Simulation summary

crystal; symmetry; case; method; remark; energy of formation [eV/atom]
Pb6S2Te3Se; C2, monoclinic; -; BEEF-vdW; doubtful: it includes the strain energy of another functional's geometry; -0.5
Sn5GeS6; -; sheet; GGA-PBEsol; -; -0.4
Ti4CrAlN2; P-6m2, hexagonal; -; PET-OMat-S (machine-learned potential); -; -1.0
BeP2; P21/c; -; PBEsol+D3(BJ); doubtful: it includes the strain energy of another functional's geometry; -0.3
Hf2TiS3Se3; R3, rhombohedral; -; MS2; doubtful: it includes the strain energy of another functional's geometry; -1.4
La4Au2Ag3; P-3m1; -; MS-PBEl; doubtful: it includes the strain energy of another functional's geometry; -0.5
CaGaAl2; Pnma; -; HSE06; doubtful: it includes the strain energy of another functional's geometry; -0.3
SnGeC4Si2; I-4, tetragonal; -; RPA@r2SCAN; -; 0.1
Sc8Ag4Zn3Cd; Fmm2; -; r²SCAN; -; -0.3
HfZr3Pd2; P4mm, tetragonal; -; GGA-PBEsol; -; -0.5
PdAuIn4; P4/mmm; -; r²SCAN; -; -0.4
Pd3Te4; Fd-3m, cubic; -; r2SCAN+SOC; doubtful: it includes the strain energy of another functional's geometry; -0.3
Ti6PtTe2; P-62m, hexagonal; -; r2SCAN+SOC; doubtful: it includes the strain energy of another functional's geometry; -0.6
HfZrH4S4; C2/m, monoclinic; -; r2SCAN+D3(BJ); -; -1.1
CaPdIn2; Cmcm, orthorhombic; -; GGA-PBEsol; -; -0.7
BaTlAs; P3m1, trigonal; -; PET-OMat-S (machine-learned potential); -; -0.7
TaMo; Pmmm, orthorhombic; -; LDA; doubtful: it includes the strain energy of another functional's geometry; -0.2
NiCuS4; C2/c, monoclinic; two-dimensional structure, 1-layer; r2SCAN+rVV10; -; -0.2
Pd2AgAuZn; Cmcm, orthorhombic; -; GGA-PBEsol; -; -0.3
RuCo2Rh3Al6; Pmm2, orthorhombic; -; HSE06; -; -1.0
Ir4Ni; I4/m, tetragonal; -; PET-OMat-S (machine-learned potential); -; 0.0
Ba2PdGe; R3m; -; r²SCAN; -; -0.7
CsRbRuCl4Br2; I-4m2, tetragonal; -; MACE-MPA-0 (machine-learned potential); -; -1.3
Yb2CoNi3Si4; C222; -; r²SCAN; doubtful; -0.7